DFT results

Crystal	Symmetry	System	Functional	E_surf [J m⁻²]
wurtzite CdSe	P63mc	(10-10) surface, 11.2 Å film	GGA-PBEsol	0.30